We ran HSE06 on a nitrogen interstitial (Nᵢ) in quartz (SiO₂) in No. 154 (charge -2, spin 1/2, about C1 symmetry, nucleus: Si with 4 O at 1.68 to 1.74 Å and 1 N at 1.76 Å, 1.76 Å from the atom with the most spin) (remark: this charge is never the stable one; the isotropic part lacks core polarization) and found that its A_iso(²⁹Si) is 36.0 MHz and its A_dip(²⁹Si) (A∥ = A_iso + 2A_dip) is -3.39 MHz. When polar orthorhombic (Pca21) ZrO2 with Mg on 6.25% of the cation sites and compensating vacancies on 3.12% of the O sites (stress-free, one quasi-random Zr30Mg2O62 cell, single domain, axis 1 the long one and 3 along the polarization as counted from fluorite) is calculated with PBEsol (remark: not checked against measurements), the piezoelectric strain coefficient d33 is -1.2 pm/V, the piezoelectric strain coefficient d31 is 1.7 pm/V, the piezoelectric strain coefficient d32 is -3.7 pm/V, the piezoelectric strain coefficient d15 is 0.4 pm/V, the piezoelectric strain coefficient d24 is 14.5 pm/V and the d33,f with in-plane substrate clamping, along c is -2.05 pm/V. When Ni-site Mn at the [1-10] symmetric tilt Σ3 (111) grain boundary in CsCl-type NiAl (one solute atom per 0.57 nm²) is calculated with r²SCAN (remark: not checked against measurements), the Rice-Wang change in cleavage work per impurity atom (negative when embrittling), impurity at its minimum-energy site on either cleaved surface is -0.49 eV, the segregation-induced change in ideal work of fracture per unit area, solute at its most stable site on either fracture surface is -0.14 J/m^2 and the surface segregation energy from a substitutional site in bulk NiAl, solute at its most stable site on either fracture surface (negative if bound) is -0.91 eV. When the gas-phase reaction Zr(NMe2)4(NH2Me) → Zr(NMe2)4 + MeNH2 is calculated with a collision-limit estimate on PBE0-D3(BJ) (remark: not checked against measurements), the upper bound on log10(k∞/s⁻¹) at 200 °C is 12.9. When CO-precovered Rh(111) (9.9 CO per nm²) with adsorbed OH (1.01 nm² cell) is calculated with r²SCAN+rVV10//rev-vdW-DF2 (remark: the same calculation in rev-vdW-DF2 missed its lab check on clean surfaces; the slab's lower magnetic state isn't used), the formation energy relative to H₂O(g) and H₂(g) is 0.03 eV and the adsorption energy difference from the bare surface (positive if weaker) is 0.22 eV. When anatase-phase TiO₂ in which 1 La and 1 V replace Ti atoms in a cell of 8 formula units (lowest arrangement found, stress-free, space group P1, the ideal anatase cell's axes a ≤ b) is calculated with PBEsol (remark: the same calculation in r2SCAN+rVV10 missed its lab check; functionals give different space groups; the cell is polar, so this may be a frozen ferroelectric's response), the ω_soft (E ∥ a) is 289 cm⁻¹, the soft-mode frequency along the b axis is 29 cm⁻¹, the soft-mode frequency (E ∥ c) is 204 cm⁻¹, the relative weight of the soft mode in the phonon part of the permittivity (E ∥ a) is 0.16, the relative weight of the soft mode in the phonon part of the permittivity (E ∥ b) is 0.89 and the soft-mode share of the c-axis lattice permittivity is 0.15. When the 12 non-hydroxyl O atoms (those within 4 Å of the defect) at interstitial H (charge -1; as a hydroxyl; nearest metals Zn at 2.5 Å, Zn at 2.5 Å, Ga at 2.7 Å, In at 2.9 Å and Ga at 3.0 Å) in amorphous InGaZnO4 is calculated with r²SCAN (remark: not checked against measurements; a learned potential made the glass; it may ionize in a larger cell; metals trap two of the electrons, and in HSE06 such forms are almost never as stable as charge +1; without the cell's charged background, about 0.2 eV higher per unit of positive charge), the average O 1s XPS binding-energy shift (initial-state approximation, referenced to the same atoms without the defect) is -0.05 eV. We ran r²SCAN on Al on In's site next to a vacancy of In in zinc-blende InP in F-43m (in the lowest form on its migration path) (remark: this method missed its lab check) and found that its Ω_rel for q = -3 with EF at the valence-band maximum is -31.0 Å3 and its relaxation volume for q = -3, EF at the CBM is -72.0 Å3. We ran r²SCAN on r²SCAN+rVV10 geometries on a C atom (bonded to 3 F and C; one of 2 alike) of intact adsorbed hexafluoroacetylacetone (enol) on fluorinated monoclinic HfO2(-111), with 18.3 F per nm² (coverage 0.76 per nm²) (remark: the surface is metastable, as it has a lower form; a bond of the surface opens) and found that its Bader charge on C in the ground state is 1.90 e, its final-state partial charge on C from Bader analysis, including the charge of the core hole is 0.94 e, its Bader electrons gained by the adsorbate upon core-hole creation (overestimates the charge transfer) is 0.07 and its initial-state ΔBE(C 1s) range across like atoms (max − min) is 0.14 eV. We ran r²SCAN on a scandium-for-gallium substitution next to a gallium vacancy (ScGa–VGa) in wurtzite GaN in No. 186 (net spin 2 μB at charge +1 and 3 μB at charge 0) (remark: may be a broken-symmetry spin state; the spin is unsure; the pair isn't bound at some charges; one charge would lose its carrier to a band; such barriers missed their lab check, and real ones can be far lower) and found that its classical thermal barrier for hole capture from the 1D configuration-coordinate model, starting charge state 0 is 0.11 eV and its Marcus hole-capture barrier, q = 0 is 0.11 eV. We ran HSE06 on O interstitial in an amorphous In-Zn mixed oxide (In:Zn = 5:1 by moles of metal) (at a site where it rests at charge 0 as a peroxide ion, with O bonded to In at 2.19 Å, In at 2.26 Å, In at 2.37 Å, and O bonded to In at 2.18 Å, Zn at 2.20 Å, In at 2.23 Å, Fermi level at the conduction band minimum, against ½O2) (remark: a learned potential made the glass; not checked against measurements, and a related check on crystals missed; a single hole may be bound too weakly; one site in one model; a lower form of another sort isn't counted) and found that its charged-state formation energy (q = -1) is 0.56 eV. When interstitial molecular N₂ in amorphous In-Ga-Zn-O with In:Ga:Zn of 3:2:1 (charge 0, as an N2 molecule, with N bonded to no metal, and N bonded to no metal) is calculated with r²SCAN (remark: a learned potential made the glass), the N–N bond distance is 1.097 angstrom, the maximum harmonic wavenumber ν̃_max of the defect atoms, host held fixed is 2349 cm⁻¹ and the Bader charge averaged over those N atoms is -0.07 e.